Computed values

Compound & Space group & Case & Method & Result \\
\hline
potassium lanthanum sulfide & R$\bar{3}$m & - & HSE06@PBE & calculated smallest direct gap 3.843 eV \\
InW & Pm-3m & - & LDA & density of states within about 0.4 eV of the Fermi level 0.924 states/eV per atom \\
TaSiC$_2$ & R3m & - & LAK & calculated band gap 0.0 eV \\
Li$_2$CuSb & F$\bar{4}$3m & +2% uniaxial strain along [111], other dimensions held & PET-OMat-S (machine-learned potential) & energy relative to the unstrained cell 2.288 meV/atom; uniaxial stress, positive in tension 2.208 GPa \\